DFT results

- ZrPd2Si2 [#36]: r²SCAN Re(ε) at 633 nm 1.5, dielectric loss factor ε″ at 633 nm wavelength 16
- BaNiRuAs2 [#119]: r²SCAN Ba 5d contribution to N(EF) in states per eV per Ba atom 0.64, Ni 3d contribution to N(EF) in states per eV per Ni atom 0.67, Ru 4d contribution to N(EF) in states per eV per Ru atom 1.09, As 4s contribution to N(EF) in states per eV per As atom 0.028, As 4p contribution to N(EF) in states per eV per As atom 0.41
- PuCl2 [#164]: r2SCAN+rVV10 D(EF) with spin-orbit interaction 0.16 per eV per atom
- C5H6ClCrNO3 [#9]: r2SCAN+SOC valence-band spin-splitting energy 1 meV, SOC-induced conduction-band spin splitting 1 meV
- PdPt6Ge [#69]: r²SCAN mean imaginary dielectric constant ε₂ due to interband transitions at wavelengths of 800 to 2500 nm 71
- CsCuSb2Cl8 [#2]: r2SCAN+rVV10 E_f -1.2 eV/atom
- Pd6Au5Te [#71]: r²SCAN ε″ (interband, 3 eV) 10, ε″ (interband, 5 eV) 6.1
- Sc2RhAl3 [#166]: r²SCAN calculated VBM–CBM gap 0.0 eV
- CaAu2Ga5 [#12]: r²SCAN σ_abs/V for a small spherical nanoparticle in water at λ = 400–700 nm 11 μm²/μm³, σ_abs/V for a small spherical nanoparticle in water at λ = 700–1350 nm 3.4 μm²/μm³
- Nb3PN [#63]: r²SCAN dNN(Nb–N) 2.13 Å, dNN(Nb–P) 2.49 Å
- Ca2PdAuN [#123]: r²SCAN reflectivity at 450 nm 40 %, reflectivity at 550 nm 51 %, reflectivity at 633 nm 57 %, reflectivity at 650 nm 57 %
- Ti2Ta2Mo3 [C2/m]: r²SCAN average Bader volume of Ti 10.8 Å3, average Bader volume of Ta 17.9 Å3, average Bader volume of Mo 19.3 Å3
- LaAg2Si2 [#129]: r²SCAN unscreened plasma frequency 4.02 eV, r.m.s. Fermi speed 6.03 ×10⁵ m/s, product of electrical resistivity ρ and carrier mean free path λ 19.6 ×10⁻¹⁶ Ω m², lowest Drude plasma frequency 3.37 eV, maximum plasma frequency 4.31 eV, resistivity–mean free path product along the best axis 17.0 ×10⁻¹⁶ Ω m²
- CrNi5Pt6 [#71]: r2SCAN+SOC Cr orbital magnetic moment (spin quantization axis along a) 0.087 μB, orbital moment μL of Cr for spins parallel to the c axis 0.084 μB
- TiRuRhPt [#47]: r²SCAN volume 14 Å^3/atom
- RhRuTaO6 [P42nm]: HSE06 calculated minimum vertical gap between the valence and conduction bands 1.86 eV
- HfTi2Zn9 [R-3m]: r²SCAN calculated VBM–CBM gap 0.0 eV
- Cs2CuBr2Cl2 [#64]: r2SCAN+rVV10 me*[001] 4.0 m0, electron effective mass along [010] 6.2 m0, electron effective mass along a 7.2 m0
- MgPtIn2 [#63]: r²SCAN Pt 5d contribution to N(EF) in states per eV per Pt atom 0.16, In 5s contribution to N(EF) in states per eV per In atom 0.068, In 5p contribution to N(EF) in states per eV per In atom 0.42
- IrSe2Br12 [#12]: r2SCAN+rVV10 dNN(Se–Br) 2.36 Å, dNN(Ir–Br) 2.46 Å
- Na6Co(SO4)4·4H2O [#2]: r2SCAN+U on-site magnetic moment m_Co 2.62 μB
- Cs2W(O2)4 [#14]: HSE06 calculated VBM–CBM gap 4.2 eV
- Ca2CdAs2 [#36]: r2SCAN+rVV10 effective mass of holes in the a direction 0.28 m0, hole effective mass along the b axis 0.75 m0, hole eff. mass (c direction) 1.1 m0
- Pd3CuZn6 [#11]: r²SCAN EFG tensor eigenvalue Vzz for Cu -1.22 ×10²¹ V/m², asymmetry parameter η of the Cu EFG tensor 0.08, magnitude of the Cu quadrupole coupling constant 6.47 MHz, max. NQR freq. (Cu) 3.24 MHz